First-principles data

r2SCAN+rVV10 run on La4Sb2N (space group I4/mmm) finished: colour CIELAB (L*) = 63, colour CIELAB (a*) = -3, colour CIELAB (b*) = 1, colour CIELAB (C*) = 3
r2SCAN meta-GGA run on PdGe4 (space group Ccce) finished: colour CIELAB (L*) = 86, colour CIELAB (a*) = -1, colour CIELAB (b*) = -2, colour CIELAB (C*) = 2
r2SCAN meta-GGA run on PtLa2Sr (space group R-3m) finished: colour CIELAB (L*) = 80, colour CIELAB (a*) = -2, colour CIELAB (b*) = 10, colour CIELAB (C*) = 10
r2SCAN meta-GGA run on Lu2Au2In (space group P4/mbm) finished: colour CIELAB (L*) = 82, colour CIELAB (a*) = 7, colour CIELAB (b*) = 15, colour CIELAB (C*) = 16
r2SCAN meta-GGA run on Al3Ir2La (space group Cmcm) finished: colour CIELAB (L*) = 76, colour CIELAB (a*) = 2, colour CIELAB (b*) = 9, colour CIELAB (C*) = 9
r2SCAN meta-GGA run on Ru2FeV (space group Fm-3m) finished: colour CIELAB (L*) = 85, colour CIELAB (a*) = -3, colour CIELAB (b*) = 1, colour CIELAB (C*) = 3
r2SCAN meta-GGA run on GaAu6Zr (space group C2/m) finished: colour CIELAB (L*) = 81, colour CIELAB (a*) = 2, colour CIELAB (b*) = 2, colour CIELAB (C*) = 3
r2SCAN meta-GGA run on Al3Au4MgBa2 (space group P-4m2) finished: colour CIELAB (L*) = 84, colour CIELAB (a*) = -2, colour CIELAB (b*) = 2, colour CIELAB (C*) = 3
r2SCAN meta-GGA run on Pt2MoGeSi2 (space group Pmc2_1) finished: colour CIELAB (L*) = 73, colour CIELAB (a*) = 2, colour CIELAB (b*) = 0.00, colour CIELAB (C*) = 2
r2SCAN meta-GGA run on ZnRhNb2 (space group Pmmm) finished: colour CIELAB (L*) = 81, colour CIELAB (a*) = 3, colour CIELAB (b*) = 5, colour CIELAB (C*) = 5
r2SCAN meta-GGA run on Cu6Sr2Sb5 (space group I4/mmm) finished: colour CIELAB (L*) = 76, colour CIELAB (a*) = 1, colour CIELAB (b*) = 0.00, colour CIELAB (C*) = 1
r2SCAN meta-GGA run on Hf5Ru4Al (space group P4/mmm) finished: colour CIELAB (L*) = 77, colour CIELAB (a*) = -1, colour CIELAB (b*) = 3, colour CIELAB (C*) = 3
r2SCAN meta-GGA run on Zn4MgCa2Si3 (space group P-4m2) finished: colour CIELAB (L*) = 76, colour CIELAB (a*) = 0.00, colour CIELAB (b*) = -3, colour CIELAB (C*) = 3
r2SCAN meta-GGA run on Ga4Zn3AgLa2 (space group P-4m2) finished: colour CIELAB (L*) = 80, colour CIELAB (a*) = 0.00, colour CIELAB (b*) = 1, colour CIELAB (C*) = 1
r2SCAN meta-GGA run on Y4NiIn (space group F-43m) finished: colour CIELAB (L*) = 79, colour CIELAB (a*) = -4, colour CIELAB (b*) = 0.00, colour CIELAB (C*) = 4
r2SCAN meta-GGA run on Pt6BBi2 (space group C2/m) finished: colour CIELAB (L*) = 82, colour CIELAB (a*) = -1, colour CIELAB (b*) = 0.00, colour CIELAB (C*) = 1
r2SCAN meta-GGA run on CaSc3Pd4 (space group P4/mmm) finished: colour CIELAB (L*) = 74, colour CIELAB (a*) = 8, colour CIELAB (b*) = 13, colour CIELAB (C*) = 16
r2SCAN meta-GGA run on HfTiCoCu (space group F-43m) finished: colour CIELAB (L*) = 72, colour CIELAB (a*) = 1, colour CIELAB (b*) = 9, colour CIELAB (C*) = 9
r2SCAN meta-GGA run on RhMg6Sb2 (space group P-62m) finished: colour CIELAB (L*) = 74, colour CIELAB (a*) = 0.00, colour CIELAB (b*) = 7, colour CIELAB (C*) = 7
r2SCAN meta-GGA run on SrInGa3 (space group Cmcm) finished: colour CIELAB (L*) = 82, colour CIELAB (a*) = -1, colour CIELAB (b*) = 3, colour CIELAB (C*) = 3
r2SCAN meta-GGA run on PtPd4MnAs (space group P4/mmm) finished: colour CIELAB (L*) = 82, colour CIELAB (a*) = 1, colour CIELAB (b*) = 3, colour CIELAB (C*) = 3
r2SCAN meta-GGA run on ThLa3N4 (space group Cmmm) finished: colour CIELAB (L*) = 51, colour CIELAB (a*) = -3, colour CIELAB (b*) = -2, colour CIELAB (C*) = 4
r2SCAN meta-GGA run on Ga2Ca3 (space group C2/c) finished: colour CIELAB (L*) = 81, colour CIELAB (a*) = 1, colour CIELAB (b*) = 5, colour CIELAB (C*) = 5
r2SCAN meta-GGA run on Rh2TmGe2 (space group I4/mmm) finished: colour CIELAB (L*) = 76, colour CIELAB (a*) = 0.00, colour CIELAB (b*) = 7, colour CIELAB (C*) = 7
r2SCAN meta-GGA run on Pd6HoNaO8 (space group Pm-3) finished: colour CIELAB (L*) = 64, colour CIELAB (a*) = 12, colour CIELAB (b*) = 0.00, colour CIELAB (C*) = 12
r2SCAN meta-GGA run on Sc2Mg3Zr (space group P4/mmm) finished: colour CIELAB (L*) = 83, colour CIELAB (a*) = -5, colour CIELAB (b*) = 3, colour CIELAB (C*) = 6
r2SCAN meta-GGA run on Ga2Rh4NiCo (space group P4/mmm) finished: colour CIELAB (L*) = 81, colour CIELAB (a*) = 0.00, colour CIELAB (b*) = 0.00, colour CIELAB (C*) = 1
r2SCAN meta-GGA run on SnZnCa (space group P6_3mc) finished: colour CIELAB (L*) = 85, colour CIELAB (a*) = -7, colour CIELAB (b*) = 2, colour CIELAB (C*) = 7
r2SCAN meta-GGA run on Ti3Pd (space group Pm-3n) finished: colour CIELAB (L*) = 83, colour CIELAB (a*) = -3, colour CIELAB (b*) = 14, colour CIELAB (C*) = 15
r2SCAN meta-GGA run on AgPt4B (space group C2/c) finished: colour CIELAB (L*) = 81, colour CIELAB (a*) = 1, colour CIELAB (b*) = 6, colour CIELAB (C*) = 6
r2SCAN meta-GGA run on GaNb5 (space group Cmmm) finished: colour CIELAB (L*) = 82, colour CIELAB (a*) = 0.00, colour CIELAB (b*) = 5, colour CIELAB (C*) = 5
r2SCAN+rVV10 run on Bi4AuPd3Sr2 (space group P-4m2) finished: colour CIELAB (L*) = 72, colour CIELAB (a*) = 6, colour CIELAB (b*) = 4, colour CIELAB (C*) = 7